Compound; Space group; System; Functional; Result; experimental value
Zn₂Al₅; C2/m; -; PBE; "length of lattice vector a 9.437 Å; cell length b 2.883 Å; lattice parameter c 8.369 Å; density 3.895 g/cm^3; avg. NN distance r_NN 2.808 Å; angle between the a and c axes of the conventional cell 95.67 °"; -
ZnSiN₂; P3m1; S dopant on a N site (next to 1 Si), +3.6% biaxial strain in the (0001) plane (indexed on the ordered cell), 1 in 18; PBEsol; "length of lattice vector a 3.153 Å; lattice parameter c 5.197 Å; mean nearest-neighbor distance d_NN of the dopant site 2.101 Å; volume change per atom 1.380 %"; -
L12 LaTl₃; Pm-3m; Cd dopant on a Tl site, substituted fraction x = 1/24; PBEsol; "length of lattice vector a 4.785 Å; mean dopant–neighbour distance over the 12 closest atoms 3.355 Å; volume change per atom -0.340 %"; -
cuprite Cu₂O; -; -; PBEsol; "length of lattice vector a 4.232 Å; density 6.269 g/cm^3; avg. NN distance r_NN 1.833 Å; separation of the closest pair of atoms 1.833 Å"; a = 4.27 Å (cuprite), density = 6 g/cm³ (cubic)
2H-AlN; -; Cd dopant on an Al site, substituted fraction x = 1/18; PBEsol; "length of lattice vector a 3.136 Å; lattice parameter c 5.038 Å; mean dopant–neighbour distance over the 4 closest atoms 2.164 Å; volume change per atom 2.571 %"; -
ZnIn₂S₄; Fd-3m; Mg dopant on an In site, 25% Mg doping; LDA; "length of lattice vector a 10.38 Å; mean dopant–neighbour distance over the 6 closest atoms 2.525 Å; volume change per atom -2.409 %"; -
PdNiGe₂; Pmc2₁; -; PBEsol; "length of lattice vector a 3.495 Å; cell length b 6.002 Å; lattice parameter c 5.520 Å; density 8.902 g/cm^3; avg. NN distance r_NN 2.392 Å; separation of the closest pair of atoms 2.366 Å"; -
InGa₂As₃; Imm2; -; r2SCAN; "length of lattice vector a 4.102 Å; cell length b 12.32 Å; lattice parameter c 5.826 Å; density 5.402 g/cm^3; avg. NN distance r_NN 2.481 Å; separation of the closest pair of atoms 2.453 Å"; -
In₂Ga₂SSe₃; P3m1; As dopant on a Se site (site 2 of 3), 16.7% As doping; PBE+D3(BJ); "length of lattice vector a 3.892 Å; lattice parameter c 15.75 Å; mean dopant–neighbour distance over the 3 closest atoms 2.392 Å; volume change per atom -0.526 %"; -
HfSSe; P3m1; Ta substituting for Hf, 1 in 9; PBE+D3(BJ); "length of lattice vector a 3.618 Å; lattice parameter c 5.932 Å; mean dopant–neighbour distance over the 6 closest atoms 2.542 Å; volume change per atom -2.005 %"; -
C15 CaPt₂; Fd-3m; Sc dopant on a Ca site, substituted fraction x = 1/8; PBE; "length of lattice vector a 7.686 Å; mean dopant–neighbour distance over the 16 closest atoms 3.189 Å; volume change per atom -0.934 %"; -
SnGe; Cm; P dopant on a Ge site (site 1 of 5), substituted fraction x = 1/15; PBEsol; "length of lattice vector a 7.518 Å; cell length b 4.331 Å; lattice parameter c 17.86 Å; mean dopant–neighbour distance over the 4 closest atoms 2.495 Å; volume change per atom -0.038 %"; -
CuZn2GaS4; I-42m; Si substituting for Ga, 1 in 4; PBEsol; "length of lattice vector a 5.336 Å; lattice parameter c 10.57 Å; mean dopant–neighbour distance over the 4 closest atoms 2.293 Å; volume change per atom 0.360 %"; -
Sc4S3Se3; -; sheet; PBE; "length of lattice vector a 3.807 Å; cell length b 6.591 Å; out-of-plane distance between the outermost atoms 6.328 Å"; -
InGaAsSb; P3m1; -; PBE; "length of lattice vector a 4.371 Å; lattice parameter c 7.264 Å; density 5.267 g/cm^3; avg. NN distance r_NN 2.656 Å; separation of the closest pair of atoms 2.624 Å"; -
Cd₃HgTe₄; P-43m; -; PBEsol; length of lattice vector a 6.498 Å; -